crystal & space group & functional & remark & formation enthalpy [eV per atom] \\
\hline
Ti5Mn4Cu & P4/mmm & SOGGA & doubtful: it includes the strain energy of another functional's geometry & -0.25 \\
monoclinic strontium bismuth bromide Sr$_{4}$BiBr$_{5}$ & C2/m & BLYP & - & -2.10 \\
tetragonal sodium nickel thallium fluoride NaNiTl$_{2}$F$_{6}$ & I4/mmm & GGA-PBEsol & - & -1.90 \\
orthorhombic TaVNi$_{4}$ intermetallic & Pmmn & vdW-DF-cx & doubtful: it includes the strain energy of another functional's geometry & -0.28 \\